DFT results

Crystal	System	Method	Remark	Binding energy of the reactant to the surface (negative if bound) [eV]
α-cristobalite SiO2(101) surface with 4.9 single silanols/nm²	etch step (*O)3Si(CH3) + HCl(g) → (*O)3SiCl + CH4(g) (HCl replacing CH3), cell area 1.63 nm²	HSE06-D3(BJ)//r2SCAN+rVV10 with a ωB97M-V cluster correction	not checked against measurements	-0.46